Computed values

formula  space group  system  method  remark  result
trigonal Ge5 Si6 Sn1  P3m1  -  PBEsol  -  formation energy per atom 0.05 eV/atom
tetragonal Cr2 Fe1 N1 Ru1  P4/mmm  at 4.5 GPa  LDA (VWN)  -  density of states within about 0.2 eV of the Fermi energy 1.167 states/eV per atom
tetragonal Ge1 Hf2 O8 Ti1  P-42m  -  PBE  -  V/N 10.5 Å³/atom
rhombohedral In1 N2 Sc1  R-3m  -  PET-OMAD-S+D3(BJ) (machine-learned potential)  -  bulk elastic modulus 202 GPa
monoclinic F8 Hg1 Mg3  C2/m  -  PBEsol  -  Hill shear modulus 33.82 GPa; VRH Young's modulus 89.70 GPa
hexagonal Ag1 Na2 Nb1 O4  P-6m2  -  MACE-MPA-0 (machine-learned potential)  without LO-TO splitting  maximum zone-center phonon frequency (no LO-TO splitting) 762 cm⁻¹
GaSc3N4  P-43m  -  PBEsol  without LO-TO splitting  maximum zone-center phonon frequency (no LO-TO splitting) 623 cm⁻¹
monoclinic Al2 Ga3 N6 Sc1  Cm  -  PBE  -  effective mass of electrons 0.24 m₀